At the DFT-PBEsol level, monoclinic ZrHf2CN2 [C2/m] (Immm order) shows a volume of 11.8 Å³ per atom.
At the GLLB-SC level, rock-salt SrO [Fm-3m] shows a calculated band gap of 7.00 eV. Experimentally, it has a band gap of 5.8 eV.
At the DFT (r2SCAN) level, monoclinic ZnSnSeTe [Pm] (-1% biaxial strain in the (001) plane) shows a longest distance from Zn to its first shell of neighbours of 2.577 Å.
At the DFT-PBEsol level, rhombohedral ordered KCl0.5Br0.5 [R-3m] (-0.5% biaxial strain in the (0001) plane) shows a mean electron effective mass of 0.40 electron masses.
At the DFT-PBE level, LiBiSe2 [P4mm] (remark: doubtful: it includes the strain energy of another functional's geometry) shows a formation energy of -0.65 eV per atom.
According to MEAM (force field), osbornite (TiN) (-1% uniaxial strain along [001]) (remark: without LO-TO splitting) has a highest zone-center phonon frequency of 508 cm⁻¹.
At the hybrid DFT (HSE06) level, Ba2PbTiO6 [Fm-3m] shows a calculated smallest direct gap of 2.649 eV.
At the DFT (r2SCAN) level, orthorhombic ordered PbGe0.5Si0.5O4 [Cmm2] shows a formation energy of -1.53 eV per atom.
At the DFT-PBEsol level, orthorhombic ZrHf2Y [Pmm2] shows a volume of 23.6 Å³ per atom.
According to DFT-PBEsol, cubic RuMo [Pm-3m] (remark: doubtful) has a net magnetic moment of 0.00 μB per atom.
According to DFT-PBEsol, trigonal TaWTiC3 [P3m1] has a formation energy of -0.53 eV per atom.
According to DFT-PBEsol, CoFe [R-3m] has a lattice constant a of 2.480 Å, a lattice constant c of 12.10 Å, a density of 8.872 g/cm³ and a mean distance to the nearest neighbour of 2.473 Å. Experimentally, CoFe (phase not stated) has a density of 8031 kg/m³.
At the MACE-MPA-0 (machine-learned potential) level, monoclinic CuCo [P2/m] shows a volume of 11.5 Å³ per atom.
At the DFT-PBEsol level, trigonal Ga6NP3Sb2 [P3m1] (remark: doubtful) shows a density of states within about 0.4 eV of the Fermi level of 0.077 states/eV per atom.
At the HSE06@PBE level, iridarsenite (IrAs2) shows a calculated smallest direct gap of 1.549 eV.
According to DFT-PBE, monoclinic InScSi2O7 [C2/c] has a formation energy of -2.64 eV per atom.
At the PET-OMAD-S (machine-learned potential) level, trigonal AlLuP2 [P3m1] (on the lattice of ScAlP2) shows a lowest optical phonon at the zone centre (negative if imaginary) of 34.72 cm⁻¹.
At the PET-MAD-S 1.6 (machine-learned potential) level, CsCl-type NiAl (+4.5% biaxial strain in the (111) plane) shows an energy relative to the unstrained cell of 46.45 meV/atom and a mean in-plane stress, positive in tension of 12.95 GPa.
At the DFT-PBE level, cubic TiSiO4 [F-43m] shows a volume of 20.9 Å³ per atom.
At the DFT-PBEsol level, orthorhombic WPdS4 [Imma] shows a volume of 19.3 Å³ per atom.
At the PET-OMat-S (machine-learned potential) level, tetragonal Ni3Co3Ru2 [P-4m2] shows a volume of 11.7 Å³ per atom.
At the PET-OMat-S (machine-learned potential) level, Al2SiO5 [Cmcm] shows an energy relative to the Pnnm structure of 108.0 meV/atom.
At the DFT-PBEsol level, orthorhombic AlGaZnO4 [Imma] shows a formation energy of -2.27 eV per atom.
According to DFT (r2SCAN), B1 InN has a calculated band gap of 0.42 eV. Experimentally, InN (P63mc) has a band gap of 0.7 eV (approximate).